Computed values

Cs2SnS3 (Cmcm) | r2SCAN+rVV10, at 0 K, by one route | spontaneous polarization Ps: 0.0 μC cm⁻²
GeF2 (Pnma) | r2SCAN, at 0 K, by one route | spontaneous polarization Ps: 0.0 μC cm⁻²
WSBr4 (I4) | r2SCAN+rVV10, at 0 K, by one route | spontaneous polarization Ps: 51.0 μC cm⁻²
Li3FeF6 (R3) | r2SCAN+U, at 0 K, by one route | spontaneous polarization Ps: 35.7 μC cm⁻²
CsLaSnSe4 (P21) | r2SCAN+rVV10, at 0 K, by one route | spontaneous polarization Ps: 9.5 μC cm⁻²
KNaNb2O6 (R3) | r2SCAN+rVV10, at 0 K, by one route | spontaneous polarization Ps: 46.4 μC cm⁻² [experiment: Na0.5K0.5NbO3 (alloy, perovskite, Amm2): spontaneous polarisation = 21 μC/cm² (298 K, saturated polarization at 80 kV/cm, c-axis textured film on Pt80Ir20, P-E hysteresis loop)]
CdSnF4 (Pc) | r2SCAN+rVV10, at 0 K, by one route | spontaneous polarization Ps: 8.2 μC cm⁻²
ordered GeBr1.5Cl0.5 (P21) | optB86b-vdW, at 0 K, by one route | spontaneous polarization Ps: 12.2 μC cm⁻²
gamma-SnF2 (P41212) | r2SCAN+rVV10, at 0 K, by one route | spontaneous polarization Ps: 0.0 μC cm⁻²
WOSBr (C2) | r2SCAN+rVV10, at 0 K, by one route | spontaneous polarization Ps: 23.6 μC cm⁻²
Ag2GeS3 (Cmc21) | r2SCAN+rVV10, at 0 K, by one route | spontaneous polarization Ps: 51.2 μC cm⁻²
WO3 (R3c) | r2SCAN, at 0 K, by one route | spontaneous polarization Ps: 69.3 μC cm⁻²